amorphous 1:2:1 indium-gallium-zinc oxide, O atom (bonded to 2 In, 1 Ga and 1 Zn; 2.66 Å from the defect) at an O vacancy (charge +2; the missing O was bonded to 1 In and 2 Ga; nearest metals In at 2.4 Å, Ga at 2.4 Å, Zn at 2.7 Å, Zn at 2.8 Å and Zn at 3.0 Å)
functional: HSE06 on r2SCAN geometries
remark: such values missed their lab check; a learned potential made the glass
nuclear quadrupole coupling constant C_Q of ¹⁷O: 2.68 MHz

amorphous 2:1:3 indium-gallium-zinc oxide, O atom (bonded to 2 In and 1 Ga at 1.87 to 2.12 Å), defect-free, quenched sample 4
functional: DFT (r2SCAN)
remark: such values missed their lab check; a learned potential made the glass; the sign means little, as η is near 1
nuclear quadrupole coupling constant C_Q of ¹⁷O: 5.19 MHz
asymmetry η$_{Q}$ of the quadrupole coupling tensor: 0.91

indium zinc oxide (amorphous, 1 In per 3 Zn), O atom (bonded to 2 In and 2 Zn; 3.89 Å from the defect) at an O vacancy holding two H (charge +2; as one H on metal and a hydroxyl; the missing O was bonded to 4 Zn; nearest metals Zn at 1.9 Å, Zn at 1.9 Å, Zn at 2.1 Å, Zn at 3.2 Å and Zn at 3.4 Å)
functional: DFT (r2SCAN)
remark: such values missed their lab check; a learned potential made the glass
nuclear quadrupole coupling constant C_Q of ¹⁷O: 4.22 MHz
asymmetry η$_{Q}$ of the quadrupole coupling tensor: 0.23

amorphous In-Zn oxide (In:Zn = 5:1), O atom (bonded to 3 In and 1 Zn; 3.24 Å from the defect) at an O vacancy holding two H (charge +2; as one H on metal and a hydroxyl; the missing O was bonded to 3 In; nearest metals In at 2.0 Å, In at 2.3 Å, In at 2.7 Å, Zn at 2.8 Å and In at 3.5 Å)
functional: HSE06 on r2SCAN geometries
remark: such values missed their lab check; a learned potential made the glass
nuclear quadrupole coupling constant C_Q of ¹⁷O: -2.82 MHz